HSE06 run on Co2Cr4CAs (space group P-3m1, #164), cell parameters taken from Cr4Zn2CAs finished: electronic density of states near the Fermi level (within about 0.2 eV) = 0.392 states/eV per atom, degree of spin polarisation around E_F = -4.26 %, highest spin moment of any atom = 3.754 μ_B
r2SCAN run on enargite-type copper selenophosphate, uniaxial strain ∥ [100]: +1% finished: strain energy E_s = 0.455 meV per atom, σ_uniaxial (tensile > 0) = 0.795 GPa
MGGAC run on Cu2KRbC4 (space group P-4m2, #115), 4 GPa finished: hole effective mass (harmonic mean over directions) = 3.154 m_e
PBEsol+SOC run on CeAsSb (space group P4/nmm, #129) finished: calculated E_g = 0.00 eV
r2SCAN run on CaH2Te2 (space group P-3m1, #164) finished: hole effective mass (harmonic mean over directions) = 0.589 m_e
r2SCAN run on PtVSe2Te2, ultrathin sheet, cell parameters taken from TaPtSe2Te2 finished: electronic density of states near the Fermi level (within about 0.2 eV) = 0.234 states/eV per atom, degree of spin polarisation around E_F = 23.20 %, highest spin moment of any atom = 1.373 μ_B
PBEsol run on CaCuO2 (space group Cmmm), at 4 GPa finished: cell volume per atom = 11.2 A^3/atom
PBEsol run on ZnPtHfMg (space group P4_2/mmc, #131) finished: electronic density of states near the Fermi level (within about 0.2 eV) = 0.462 states/eV per atom
r2SCAN run on LiHg2GaTe4 (space group I-42m) finished: density = 6.269 g/cm3, mean nearest-neighbour distance = 2.705 Å, cell length a = 6.482 Å, unit-cell edge length c = 12.46 Å, average nearest-neighbor distance at the 4-coordinate Li site = 2.774 Å
HSE06 run on Au5Al (space group P4/mmm), +1.6% biaxial strain in the (001) plane (remark: doubtful: it relaxed to a cell whose proportions differ from the given one's by over 8%) finished: electronic density of states near the Fermi level (within about 0.2 eV) = 0.244 states/eV per atom, strain energy E_s = 2.208 meV per atom, average in-plane stress (tensile positive) = 1.430 GPa
SOGGA run on Pt2FeB (space group Pnma, #62), cell parameters taken from FeCo2B finished: total magnetic moment per atom = 0.35 μB per atom
r2SCAN+rVV10 run on Pb3Si5C6Ge2 (space group P3m1) finished: heat of formation = 0.52 eV per atom
HSE06+D3 run on C2H3P (space group Cmc2_1, #36) finished: unit cell dimension b = 5.744 Å, unit-cell edge length c = 9.179 Å, density = 1.118 g/cm3, mean nearest-neighbour distance = 1.227 Å, shortest P nearest-neighbour distance = 1.538 Å, maximum first-shell bond length around phosphorus = 1.538 Å
PET-OMAD-S (machine-learned potential) run on Zn4CdMgS6 (space group P3m1, #156) finished: C44 = 20.90 GPa, ν_VRH = 0.333, polycrystalline longitudinal sound velocity = 5.104 km s⁻¹, polycrystalline transverse sound velocity = 2.556 km s⁻¹, Debye temperature from elastic constants = 311.1 K
HSE06+D3 run on C6H6AlIO2 (space group P-1, #2) finished: calculated smallest direct gap = 4.199 eV
LDA run on Li2Ca2STeF2 (space group P4mm, #99) finished: calculated smallest direct gap = 2.142 eV
HSE06 run on AlIn5P5Sb (space group Pmm2, #25) finished: calculated smallest direct gap = 0.975 eV
HLE16 run on AgCuAlInSe4 (space group I-4) finished: calculated E_g = 1.03 eV
PET-MAD-S 1.6 (machine-learned potential) run on NbCoGe (space group Pnma), +1.5% uniaxial strain along [001] finished: cell volume per atom = 14.0 A^3/atom
HSE06 run on Hg3MgS4 (space group R3m, #160), uniaxial strain ∥ [1-100]: +2% finished: mean ε_trans = -0.706 %
GFN1-xTB (tight binding) run on In4N3P (space group Cm, #8) finished: energy per atom referenced to the Pm atomic arrangement = -6.323 meV per atom
optB86b-vdW run on Sn4NO (space group I4_1md, #109) (remark: doubtful: it includes the strain energy of another functional's geometry) finished: heat of formation = -0.07 eV per atom
MS2 run on MoWO6 (space group R3m, #160) finished: calculated E_g = 2.24 eV
LAK run on Sn2SiPTe2 (space group P-4m2, #115) (remark: doubtful: it includes the strain energy of another functional's geometry) finished: heat of formation = 0.42 eV per atom